DFT results

When a neutral Ta vacancy (V_Ta) in tetragonal MgTaIr2 (#123) (32-atom supercell, referenced to the pure elements) is calculated with PBEsol, the energy of formation is 2.4 eV. We ran LDA on a neutral Si vacancy (site 3 of 6) in Si5C (P-4m2) (48-atom cell, C-rich) (remark: doubtful: it includes the strain energy of another functional's geometry) and found that its energy of formation is 2.6 eV. When a neutral In-on-Sc antisite (In_Sc) (site 2 of 2) in monoclinic Sc2InN3 (#15) (36-atom supercell, referenced to the pure elements) is calculated with r²SCAN+D3(BJ), the energy of formation is 4.7 eV. When a neutral Rh-on-Sc antisite (Rh_Sc) in tetragonal LaScRhSi2 (#119) (25-atom supercell, referenced to the pure elements) is calculated with SevenNet-0 (machine-learned potential), the energy of formation is -0.6 eV.